Simulation summary

Formula  Symmetry  Case  Functional  Result
CaB2TiO6  R-3c, no. 167  cell parameters taken from CaB2HfO6  r²SCAN  lowest ω_opt(Γ) (< 0 if imaginary) 52.65 cm⁻¹
Cu3Mg2P  R-3m, no. 166  -  MACE-MPA-0 (machine-learned potential)  K0 88 GPa
Ta2CaSr2BaO9  P-3m1, no. 164  -  r²SCAN  volumetric mass density 6.677 g cm⁻³; average nearest-neighbor distance ⟨dNN⟩ 2.168 angstrom; unit-cell parameter a 5.865 angstrom; unit-cell parameter c 7.167 angstrom; average distance between Ba and its 12 nearest neighbours 2.921 angstrom; average distance between Sr and its 12 nearest neighbours 2.939 angstrom
Ga2Sc2AlN5  R3m  at 9 GPa  evGW0@r²SCAN  theoretical VBM–CBM gap 1.90 eV